First-principles data

r2SCAN+rVV10 gives the reaction Si-H* + HfCp(NMe2)3 → Si-Hf(C5H5)(NMe2)2* + HNMe2 (HfCp(NMe2)3 = (cyclopentadienyl)tris(dimethylamido)hafnium) on NH₂/H-terminated Si(100)-(2×1) (one of each per dimer, all NH₂ on the same side of the dimer row) (1.18 nm² cell) a d_TS(H–N) of the bond formed in the reaction of 1.33 angstrom, a d_TS(Hf–Si) of the bond formed in the reaction of 4.62 angstrom, a d_TS(Si–H) of the bond cleaved in the reaction of 1.85 angstrom and a minimum possible magnitude of the transition state's imaginary frequency of 989 cm-1. r2SCAN+rVV10 gives the reaction C6H6N* + H2 → aniline + H* at a full inhibitor layer of aniline (bound by aniline + OH* → C6H6N* + H2O; 2.7 per nm²) on a-MoO₃ with 4.1 OH/nm² (Mo native oxide model) (1.46 nm² cell) (remark: a structure isn't fully relaxed; one patch of a glass that a learned potential made) a d_TS(H–N) of the bond formed in the reaction of 1.39 angstrom, a d_TS(H–Mo) of the bond formed in the reaction of 2.04 angstrom, a transition-state distance of the cleaved H-H bond of 0.94 angstrom, a d_TS(N–Mo) of the bond cleaved in the reaction of 2.22 angstrom, a minimum possible magnitude of the transition state's imaginary frequency of 1173 cm-1 and a zero-point correction to the activation energy measured from the separated reactants of 0.11 eV. r2SCAN+rVV10 predicts that the reaction N-H* + Co(iPr-amd)2 → N-Co(iPr-amd)* + HiPr-amd (Co(iPr-amd)2 = bis(N,N'-diisopropylacetamidinato)cobalt) on amorphous Si3N4 with 4.3 NH2 and 4.3 NH per nm² (2.33 nm² cell) (remark: one patch of a glass that a learned potential made; the slab has a lower form) has a d_TS(H–N) of the bond formed in the reaction of 1.33 angstrom, a d_TS(Co–N) of the bond formed in the reaction of 2.00 angstrom, a d_TS(N–H) of the bond cleaved in the reaction of 1.30 angstrom, a Co-N interatomic distance at the TS geometry (shorter of two bonds broken in the reaction) of 2.01 angstrom, a cobalt–nitrogen distance in the transition state for the longer of the two such bonds broken in the reaction of 2.93 angstrom and a minimum possible magnitude of the transition state's imaginary frequency of 1154 cm-1.